Simulation summary

Cr3Co [Pmmm] by GGA-PBEsol → calculated band gap 0.00 eV
P2OS2 [Cmc21] by optPBE-vdW → calculated band gap 1.39 eV